Calculated properties

PBEsol run on InSrN (P4/nmm, No. 129) finished: electronic DOS in a window of about ±0.4 eV centered on the Fermi energy = 0.168 states/eV per atom
PBEsol run on Ga4CoRu3La2 (P-4m2, No. 115) finished: electronic DOS in a window of about ±0.4 eV centered on the Fermi energy = 0.739 states/eV per atom
HSE12 run on BaPtGa3 (I4mm), neutral Pt vacancy, 25-atom cell finished: electronic DOS in a window of about ±0.4 eV centered on the Fermi energy = 0.363 states/eV per atom
HSE06+D3(BJ) run on NbSe2 (P63/mmc) finished: electronic DOS in a window of about ±0.4 eV centered on the Fermi energy = 0.520 states/eV per atom
PBEsol run on CoPt2Pd (P4/mmm), Mn substituting for Pd, 1 in 8 finished: electronic DOS in a window of about ±0.4 eV centered on the Fermi energy = 1.143 states/eV per atom, spin polarization around the Fermi energy = -21.78 %, net spin magnetization integrated over the cell = 26.53 μB, maximum local spin moment = 3.769 μB
vdW-DF3-opt1 run on CuBa2N2 (I4/mmm, No. 139) finished: electronic DOS in a window of about ±0.4 eV centered on the Fermi energy = 0.586 states/eV per atom
r2SCAN+D3(BJ) run on monoclinic TaTe2 (C2/m, No. 12), La-on-Ta substitution (site 2 of 2), 11.1% La substitution (remark: doubtful: the cells may differ in a second way, such as a distortion that only some of them made, so their differences needn't come from the stated change) finished: electronic DOS in a window of about ±0.4 eV centered on the Fermi energy = 0.436 states/eV per atom
BEEF-vdW run on SnZr4C2Se (P-6m2, No. 187) (remark: doubtful) finished: electronic DOS in a window of about ±0.4 eV centered on the Fermi energy = 0.305 states/eV per atom
LDA run on NiZrMg (P-62m, No. 189) finished: electronic DOS in a window of about ±0.4 eV centered on the Fermi energy = 0.899 states/eV per atom
HSE06 run on SnTe (P-3m1, No. 164) finished: electronic DOS in a window of about ±0.4 eV centered on the Fermi energy = 0.146 states/eV per atom
r²SCAN run on ordered LaGa0.5Al2.5 (Amm2, No. 38), Cd-on-Ga substitution, 1/4 substitution finished: electronic DOS in a window of about ±0.4 eV centered on the Fermi energy = 0.342 states/eV per atom
AM05 run on Al3CuCo3Ag (P4mm, No. 99) finished: electronic DOS in a window of about ±0.4 eV centered on the Fermi energy = 0.772 states/eV per atom, spin polarization around the Fermi energy = -52.76 %, maximum local spin moment = 1.636 μB
HSE06 run on Zn7Ir5Sr (C2, No. 5), Mg-on-Zn substitution (next to 4 Ir and 6 Zn), 1/14 substitution finished: electronic DOS in a window of about ±0.4 eV centered on the Fermi energy = 0.370 states/eV per atom
HISS run on antiperovskite InLa3O, Cd-on-In substitution, 1/8 substitution finished: electronic DOS in a window of about ±0.4 eV centered on the Fermi energy = 0.453 states/eV per atom
LDA run on MnCsAs (P4/nmm, No. 129), Sb-on-Mn substitution, 1/8 substitution (remark: doubtful: the cell's symmetry or starting geometry may have kept it from a lower structure) finished: electronic DOS in a window of about ±0.4 eV centered on the Fermi energy = 0.524 states/eV per atom, spin polarization around the Fermi energy = -20.66 %, net spin magnetization integrated over the cell = 5.355 μB
r²SCAN run on LaMn2BSi2 (P4/mmm), N substituting for B, 1 in 4 (remark: doubtful: the cells may be in different spin or electronic states, so their differences needn't come from the stated change) finished: electronic DOS in a window of about ±0.4 eV centered on the Fermi energy = 0.385 states/eV per atom, spin polarization around the Fermi energy = -23.33 %, net spin magnetization integrated over the cell = 22.45 μB, maximum local spin moment = 3.001 μB
HSE06 run on AgRhBa2N (P4/mmm, No. 123) finished: electronic DOS in a window of about ±0.4 eV centered on the Fermi energy = 0.346 states/eV per atom, G_Hill = 28.96 GPa, modulus of elasticity (Hill average) = 74.54 GPa, single-crystal elastic constant C11 = 91.31 GPa, single-crystal elastic constant C12 = 20.89 GPa, single-crystal elastic constant C13 = 26.57 GPa
SG4 run on WTa2Te4S2 (Cm, No. 8) finished: electronic DOS in a window of about ±0.4 eV centered on the Fermi energy = 0.308 states/eV per atom
rev-vdW-DF2 run on Sn3CuAg11Sb (Pmm2, No. 25) finished: electronic DOS in a window of about ±0.4 eV centered on the Fermi energy = 0.268 states/eV per atom
HSE06 run on Bi2EuO4Br (P4/mmm, No. 123) finished: electronic DOS in a window of about ±0.4 eV centered on the Fermi energy = 0.000 states/eV per atom, maximum local spin moment = 5.989 μB
PBEsol run on Pd5LaCaAs2 (P4/mmm, No. 123), neutral Pd vacancy (12-fold site), 36-atom simulation cell finished: electronic DOS in a window of about ±0.4 eV centered on the Fermi energy = 0.371 states/eV per atom
optB86b-vdW run on Pt12WMg3 (P4/mmm, No. 123), neutral Pt vacancy (site 5 of 5), 32-atom simulation cell finished: electronic DOS in a window of about ±0.4 eV centered on the Fermi energy = 0.693 states/eV per atom
TASK run on SrMgZnGa2 (I-4m2) finished: electronic DOS in a window of about ±0.4 eV centered on the Fermi energy = 0.352 states/eV per atom
SOGGA run on Ca3PdGa3Ge2 (P31m), Si substituting for Ge, 1 in 6 finished: electronic DOS in a window of about ±0.4 eV centered on the Fermi energy = 0.342 states/eV per atom
r2SCAN+rVV10 run on AlNiRh2 (P4/mmm, No. 123), neutral N interstitial, 32-atom simulation cell finished: electronic DOS in a window of about ±0.4 eV centered on the Fermi energy = 0.824 states/eV per atom
HSE06 run on Ti3InS6 (P-3m1), O substituting for S (site 1 of 3), 1 in 24 finished: electronic DOS in a window of about ±0.4 eV centered on the Fermi energy = 0.279 states/eV per atom
PBEsol run on Ga4Pd3Pt (R3, No. 146), Al-on-Ga substitution (next to 6 Ga, 6 Pd and 1 Pt), 1/16 substitution finished: electronic DOS in a window of about ±0.4 eV centered on the Fermi energy = 0.259 states/eV per atom
r2SCAN+rVV10 run on AlMoTa2N2 (P4/nmm, No. 129) finished: electronic DOS in a window of about ±0.4 eV centered on the Fermi energy = 0.292 states/eV per atom
PBEsol run on Sc4PtZn2Ga (R-3m), neutral Zn-on-Pt antisite, 32-atom cell finished: electronic DOS in a window of about ±0.4 eV centered on the Fermi energy = 0.609 states/eV per atom
PBEsol run on post-perovskite IrCaO3, In-on-Ir substitution, 1/6 substitution finished: electronic DOS in a window of about ±0.4 eV centered on the Fermi energy = 0.513 states/eV per atom
PBEsol run on Pt4NiCuAl9 (P1), neutral Pt vacancy (site 4 of 4), 45-atom cell finished: electronic DOS in a window of about ±0.4 eV centered on the Fermi energy = 0.447 states/eV per atom
HSE06 run on Al2PtBa (Cmcm, No. 63), neutral Ba vacancy, 32-atom simulation cell finished: electronic DOS in a window of about ±0.4 eV centered on the Fermi energy = 0.418 states/eV per atom